DFT-r2SCAN run on LaP3O9·3H2O in P-6 finished: hole effective mass in the ab plane = 17 m_0, hole eff. mass (c direction) = 14 m_0
r2SCAN+rVV10 run on AcMgPbI in R-3m finished: hole effective mass in the ab plane = 1.0 m_0, hole eff. mass (c direction) = 11 m_0